Computed values

Crystal, Symmetry, Case, Method, Remark, Result
RbMnGeO₄, "Pna2₁, orthorhombic", -, PBE+U, -, largest spin moment on one atom 3.870 μB
Sc3SnO2, P63/mmc, on the lattice of Sc3SnN2, r²SCAN, -, mean distance to the nearest neighbour 2.386 Å; mean distance from the O site to its 6 nearest neighbours 2.268 Å
Al₂B₃N₃P₂, "I4̄m2, tetragonal", -, PET-OMat-S (machine-learned potential), -, formation energy -0.42 eV/atom
Ga₂Se₂Te, "I4₁md, tetragonal", -0.5% biaxial strain in the (100) plane, MACE-MPA-0 (machine-learned potential), -, "energy relative to the unstrained cell 0.257 meV/atom; mean in-plane stress, positive in tension -0.273 GPa"
Mg6OsS6O2, I4/mmm, -, GGA-PBEsol, -, magnetic moment 0.13 μB/atom
CuInSeS, "Cc, monoclinic", P1 order with 67% unlike pairs, PET-OMat-S (machine-learned potential), -, volume 23.5 Å³/atom
BaTeSe2, P4mm, -, HSE, "doubtful: the k-mesh, or the interpolation on it, may be too coarse", density of states within about 0.2 eV of the Fermi level 0.081 states/eV per atom
Co₂AsO₆, "P3̄1m, trigonal", -, r²SCAN, -, density 6.232 g/cm³; mean distance to the nearest neighbour 1.863 Å; lattice constant a 4.670 Å; lattice constant c 4.074 Å; mean distance from the As site to its 6 nearest neighbours 1.863 Å
CoPt2Cu3, Pmmm, +1.5% biaxial strain in the (001) plane, GGA-PBEsol, -, longest distance from Cu to its first shell of neighbours 2.716 Å; strain normal to the (001) plane -1.208 %
Ca₃RhO₆, "Fm3̄m, cubic", -, PBEsol+DMFT, -, largest lasting moment of a d shell in the paramagnet 1.719 μB; largest instantaneous moment of a d shell 2.196 μB
NbMn₂Ga, "Fm3̄m, cubic", spins alternating (001) planes, HSE12, doubtful, energy relative to the ferromagnetic start 525.4 meV per Mn atom
ThCu₂Sb₂, "P3̄m1, trigonal", +2.25% biaxial strain in the (0001) plane, r²SCAN, -, volume 24.3 Å³/atom
Ga₄SnSe₈, "R3m, rhombohedral", -, HSE, -, theoretical smallest direct gap 0.658 eV
Hf₆PtSn, "P3̄, trigonal", +4.5% biaxial strain in the (0001) plane, PET-OMat-S (machine-learned potential), -, volume 21.8 Å³/atom
AuInGeS4, I-4, -, PET-OMAD-S+D3(BJ) (machine-learned potential), -, elastic constant C44 14.46 GPa; Poisson's ratio (Hill average) 0.352; longitudinal speed of sound in a polycrystal 3.320 km/s; transverse speed of sound in a polycrystal 1.586 km/s; elastic Debye temperature 188.9 K
Co₇Pd, "P6̄m2, hexagonal", -, r²SCAN, -, lattice constant a 5.064 Å; lattice constant c 4.066 Å; density 9.543 g/cm³; mean distance to the nearest neighbour 2.475 Å